gaseous InCl(OtBu) (name: (tert-butoxo)chloroindium) was studied in binary-encounter-Bethe (BEB) theory on Hartree-Fock orbitals with an ωB97M-V threshold (remark: not checked against measurements), where its electron-impact ionization rate coefficient (Maxwellian electrons, kT = 2 eV) equals 3.9e-16 m³/s, its electron-impact ionization rate coefficient (Maxwellian electrons, kT = 3 eV) equals 3.2e-15 m³/s, its electron-impact ionization rate coefficient (Maxwellian electrons, kT = 5 eV) equals 2.2e-14 m³/s and its electron-impact ionization rate coefficient (Maxwellian electrons, kT = 10 eV) equals 1.2e-13 m³/s.

A Ga atom (bonded to 5 O at 1.91 to 2.19 Å) in amorphous InGaZnO4 of low density (5.53 g/cm³) (defect-free, quenched sample 2) was studied in LAK on r2SCAN geometries (remark: such values missed their lab check; a learned potential made the glass), where its quadrupole coupling C_Q of ⁷¹Ga equals 9.6 MHz.

splitting of chemisorbed HCHO into adsorbed CH2 and an oxygen adatom on Si-terminated C54-type TiSi2(111) was studied in rev-vdW-DF2 (remark: this method missed its lab check), where its activation barrier from the adsorbed reactant equals 0.60 eV and its energy of the transition state relative to the gas-phase reactant equals -0.94 eV.

Within LDA, monoclinic P21/c ZrO2 with 3.12% cation-site Ca doping and 1.56% of O sites vacant for charge compensation (clamped to the polar phase's (111) plane at +1% biaxial strain, in its own lowest orientation, one quasi-random Zr31CaO63 cell) (remark: not checked against measurements) is found to have a mean static permittivity (at fixed strain) of 20.5, a static permittivity normal to the film (at fixed strain, with its long axis at about 55° to the film's normal, its twofold axis at about 55° to the film's normal and the normal within its obtuse angle) of 21.7, a mean optical permittivity of 5.41, a lowest principal static permittivity (at fixed strain) of 18.5, a middle principal static permittivity (at fixed strain) of 20.8 and a highest principal static permittivity (at fixed strain) of 22.3.

Within RPBE, interstitial carbon at the coincidence boundary between B20-type CoSi(001) and the Ti-terminated TiN(111) surface (one solute atom per 1.15 nm², matched at 6:15 surface cells, rotated by 0°, TiN strained by 1.5% and -2.4%) (remark: not checked against measurements; an idealized interface, with no sites tried inside the TiN; the interface was relaxed in a higher electronic state) is found to have a segregation energy from an interstitial site in bulk CoSi (negative if bound) (most stable site) of -3.65 eV.

inward C diffusion at W(110) (1.8 C atoms/nm², from its most stable site up to 2.15 Å deep to that 2.15 to 4.3 Å deep) was studied in rev-vdW-DF2, where its overall barrier (without zero-point energy) equals 2.51 eV, its zero-point correction to the barrier equals -0.03 eV and its rate prefactor (300 °C) equals 8.2e+12 s⁻¹.

A H interstitial defect paired with a missing Zn atom in ZnO (charge -1) was studied in r²SCAN, where its Bader charge of O (one atom 1.5 Å from the defect's centre) equals -1.31 e, its Bader charge of O (mean over 3 atoms 2.3 Å from the defect's centre) equals -1.25 e, its Bader charge of Zn (mean over 3 atoms 2.9 Å from the defect's centre) equals 1.28 e, its Bader charge of Zn (one atom 3.1 Å from the defect's centre) equals 1.26 e, its Bader charge of O (one atom 3.2 Å from the defect's centre) equals -1.27 e and its Bader charge of Zn (mean over 2 atoms 3.2 Å from the defect's centre) equals 1.27 e.

Within ωB97M-V//r2SCAN+rVV10, the reaction O-H* + SiMe3(OMe) → O-SiMe3* + MeOH (SiMe3(OMe) = methoxytrimethylsilane) on methylated a-SiO2 (SiOCH model) with 2.8 Si-CH3 and 1.4 OH per nm² (1.45 nm² cell) (remark: r2SCAN+rVV10 missed its lab check on barriers; one patch of a glass that a learned potential made; the slab may have a lower form) is found to have an activation barrier (from the adsorbed state) of 1.42 eV and a transition-state energy (relative to the separated reactants) of 0.51 eV.

Within HSE06 on r2SCAN geometries, an O atom (bonded to 2 Ga and 1 Zn at 1.91 to 1.98 Å) in amorphous oxide with a metal composition of In:Ga:Zn = 1:2:1 (defect-free, quenched sample 1) (remark: such values missed their lab check; a learned potential made the glass) is found to have a quadrupole coupling C_Q of ¹⁷O of 3.64 MHz.

the reaction SiH2OC(CF3)(CHC(CF3)(O))* → hfac* + SiH2* on Ru(0001) (hfac: hexafluoroacetylacetonate) was studied in rev-vdW-DF2 (remark: this method missed its lab check), where its activation barrier from the adsorbed reactant equals 0.38 eV.

Bis(cyclopentadienyl)ruthenium adsorbed on TiN(111) with θ(O) = 1 at the next N sites and θ(H) = 1/3 on top of the O (0.93 nm² cell, gas at 10 Pa) was studied in transition-state theory on rev-vdW-DF2//r2SCAN+rVV10 (remark: not checked against measurements), where its log10 of the equilibrium fractional coverage by the intact molecule, ignoring reactions (250 °C) equals -5.7.

a single Rh adatom on Si(111), with one Cl on each top Si atom was studied in PBEsol (remark: the same calculation in r2SCAN+rVV10 missed its lab check on barriers; the adatom is metastable, as it's lower once it enters or rearranges the surface; it may sink or react before it hops; it lies within the top layers, so is no ordinary adatom), where its hopping diffusion barrier in the easiest direction equals 0.171 eV.

Within PBEsol + Landauer transport, a trilayer of hcp Ru(0001), an Ta-terminated B1 TaN(111) film 11 atomic planes thick, and hcp Ru(0001), listed bottom to top (listed from the bottom up, matched at 4:3:4 surface cells, strained by up to 0.3%, each crystal's close-packed rows turned from the last one's by 30° then 30°) (remark: the same calculation in r2SCAN missed its lab check on sharp joins of pure metals; an idealized interface) is found to have a specific resistance of 1.57 fΩ m², a mean electron reflection probability of 72.2 % and a Landauer conductance per area of 0.4604 ×10¹⁵ S/m².

Within rev-vdW-DF2, Mo(NH)Cl_ads → MoCl_ads + NH_ads on Mo2N(001) (β phase, Mo/N surface termination) (remark: this method puts whole depositions too far uphill) is found to have a reaction energy (each species adsorbed separately) of 0.52 eV.

Within HISS, Br incorporated on the O sublattice in corundum (Al2O3) (net spin 2 μB at charge +3 and 1 μB at charge +2) (remark: one charge is never the lowest (negative U); the spin is unsure; such values missed their lab check) is found to have a relaxation energy (charge +3, from the geometry of charge +2) of 1.50 eV, a Huang Rhys factor (charge +3, from the geometry of charge +2) of 28, an effective phonon energy (charge +3, along the +3/+2 configuration coordinate) of 46 meV, a relaxation energy (charge +2, from the geometry of charge +3) of 1.69 eV, a Huang Rhys factor (charge +2, from the geometry of charge +3) of 30 and an effective phonon energy (charge +2, along the +3/+2 configuration coordinate) of 50 meV.

Within r2SCAN+rVV10, non-polar orthorhombic (Pbcn) HfO2 with N on 6.25% of the anion sites and compensating vacancies on 3.12% of the O sites (stress-free, Hf32O58N4 cell) (remark: not checked against measurements) is found to have a shortest edge of the pseudocubic cell of 4.974 Å, a middle edge of the pseudocubic cell of 5.190 Å and a longest edge of the pseudocubic cell of 5.604 Å.

Within rev-vdW-DF2, the reaction Mo((CH3)3CN)2(N(CH3)2)2* → Mo((CH3)3CN)(N(CH3)2)2* + (CH3)3CN* on Mo(110) precovered with 24.0 B per nm² (1.75 nm² cell) (remark: this method missed its lab check on clean surfaces' barriers; the saddle has no imaginary mode on a rigid slab; the surface itself rearranges; the search may have missed a lower arrangement of the layer; DFT didn't follow the whole path) is found to have an energy of the transition state relative to the gas-phase reactant of -3.00 eV and an energy of the transition state less that on the clean surface, both relative to the gas of 1.22 eV.

Within ωB97M-V/SMD//B3LYP-D4 with 12 explicit outer waters, the formation of [Al(C3H2O4)(H2O)4]⁺ from [Al(H2O)6]³⁺ and C3H2O4²⁻ in aqueous solution with release of 2 H2O (ligand, in any protonation state: malonate) (remark: this method missed its lab check; the method's mean absolute error on like measurements is 1.8 log units) is found to have a log10 of the binding constant at 25 °C of 10.9 and a standard Gibbs energy of reaction at 25 °C of -61.9 kJ/mol.

dissociative electron capture by gaseous SnFI2 to give SnI2 + F⁻ was studied in r2SCAN-D4//ωB97X-D3(BJ) (remark: not checked against measurements), where its thermochemical threshold energy at 0 K equals 0.04 eV.

the N_O defect in a-In-Zn-O (In/Zn = 1/1) (at an O site originally bonded to Zn at 1.86 Å, Zn at 1.88 Å, In at 2.07 Å) was studied in HSE06 (remark: a learned potential made the glass; not checked against measurements, and a related check on crystals missed; the RPA puts such levels lower in energy; one site in one model), where its transition level below conduction band (+1/-1) equals 0.48 eV.

a free-standing (110) film of 10 cation layers cut from zinc blende (F-43m) GaN (indexed on a 4.5 × 4.5 × 4.5 Å cell, bare) was studied in r2SCAN+rVV10 (remark: not checked against measurements), where its surface stress along the cell's 3.18 Å edge (positive if tensile) equals -1.00 N/m, its surface stress perpendicular to the cell's 3.18 Å edge (positive if tensile) equals -0.07 N/m and its magnitude of the shear surface stress along the cell's 3.18 Å edge equals 0.01 N/m.

Within rev-vdW-DF2, the reaction Hacac* → acac* + H* on Al-terminated θ-CuAl2(001) (Hacac: acetylacetone (enol), acac: acetylacetonate) (remark: not checked against measurements; the surface itself rearranges) is found to have a reaction energy (each species adsorbed separately) of -0.84 eV.

the aqueous reaction H14F2Si10 (SMILES F[Si]1(F)[SiH]2[SiH2][SiH]3[SiH2][SiH]([SiH2]2)[SiH2][SiH]1[SiH2]3) + H2O → H16F2OSi10 (SMILES O[Si](F)(F)[SiH]1[SiH2][SiH]2[SiH2][SiH2][SiH2][SiH]([SiH2]2)[SiH2]1) (undissociated molecules at 1 mol/L in pure water, no explicit solvent) was studied in LC-ωPBE-D3(BJ)/SMD//B3LYP-D4 (remark: checked against only a few measurements), where its Gibbs energy of reaction at 25 °C equals -68.6 kJ/mol.

The reaction Al(CH3)3(g) + H* → Al(CH3)2* + CH4(g) (exchange with a surface group; the molecule's C atom bonds to the surface group's H atom, and the rest of the molecule stays on the surface) at a surface Al atom on H-terminated AlN(0001) (H on three top atoms in four, 1.00 nm² cell) was studied in transition-state theory on r2SCAN+rVV10 (remark: not checked against measurements; other bonds change too), where its log10 of the rate of crossing the barrier in s⁻¹ (from the gas at 1 Torr, per free site, 1100 °C) equals -0.9, its log10 of the rate of crossing the barrier in s⁻¹ (from the gas at 1 Torr, per free site, 1350 °C) equals -0.8 and its log10 of the rate of crossing the barrier in s⁻¹ (from the gas at 1 Torr, per free site, 1600 °C) equals -0.7.

An N atom (bonded to 2 C and Zr; one of 2 alike) of intact adsorbed Zr(NMe2)4 on OH-terminated amorphous HfO2 (6.7 OH nm⁻²) (coverage 0.84 per nm²) was studied in HSE06 ΔSCF on r2SCAN+rVV10 geometries (remark: not checked against measurements; one small patch, and a learned potential made the glass; at best metastable, as a reacted form is lower; a bond of the surface opens), where its core-level N 1s binding-energy shift (relative to N bonded to 2 C and Zr in gaseous Zr(NMe2)4) equals -0.66 eV.

Within HSE06 ΔSCF, an N atom (bonded to 2 Si at 1.63 Å with an angle of 116°; 0.0 Å from the defect's centre; 3.8 Å into the amorphous Si4O5N2 from the interface) at an N dangling bond (backed by two Si) (charge -1; 3.8 Å into the amorphous Si4O5N2 from the interface) in a stack of (001)Si/Si4O5N2 structure (remark: atoms' shifts narrowly missed their lab check; one small model of the interface) is found to have a core-level N 1s binding-energy shift (relative to the mean line inside the amorphous Si4O5N2 without the defect) of -3.45 eV.

NH* on Al/Sc-terminated Al3Sc(111) was studied in rev-vdW-DF2, where its net Bader charge on the adsorbate equals -1.56 e, its work function change on adsorption (one adsorbate per 1.16 nm²) equals -0.22 eV and its highest harmonic wavenumber of the adsorbate equals 3374 cm-1.

Within r2SCAN-D4//ωB97X-D3(BJ), the gas-phase dissociative electron attachment e⁻ + TiCl4(NH3) → TiCl4⁻ + NH3 (remark: not checked against measurements) is found to have a thermochemical threshold energy at 0 K of -1.80 eV.

Within PBE0-D3(BJ)//ωB97X-D3(BJ), the gas-phase ion-pair formation e⁻ + Mo(NMe2)3 → Mo(NMe2)2⁺ + NMe2⁻ + e⁻ (remark: not checked against measurements) is found to have a thermochemical threshold energy at 0 K of 8.45 eV.

a single Al adatom at an A-type step on Al(111) was studied in r2SCAN+rVV10 (remark: this method missed its lab check on barriers), where its hopping barrier on the upper terrace equals 0.022 eV, its hopping barrier along the step's foot equals 0.413 eV, its barrier for descending the step by a hop, from its upper edge equals 0.434 eV, its Ehrlich-Schwoebel barrier by a hop (descent saddle less terrace saddle) equals 0.368 eV, its barrier for descending the step by exchange, from its upper edge equals 0.031 eV and its Ehrlich-Schwoebel barrier by exchange (descent saddle less terrace saddle) equals -0.035 eV.

Within HSE06 on r2SCAN geometries, a Zn atom (bonded to 5 O; to 4 O without the defect; 2.91 Å from the defect) at an O vacancy (charge +2; the missing O was bonded to 1 In and 4 Zn; nearest metals Zn at 2.0 Å, Zn at 2.0 Å, In at 2.3 Å, Zn at 2.8 Å and Zn at 2.9 Å) in amorphous In-Zn mixed oxide with a molar In-to-Zn ratio of 1:3 (remark: such values missed their lab check; a learned potential made the glass; the sign means little, as η is near 1) is found to have a quadrupole coupling C_Q of ⁶⁷Zn of -17.4 MHz.

Within PBEsol + non-self-consistent spin-orbit coupling on rescaled r2SCAN geometries, WSi2 [I4/mmm] (remark: not checked against measurements) is found to have a bulk ballistic conductance per area at 300 K (along [1-10]) of 0.132 ×10¹⁵ S/m².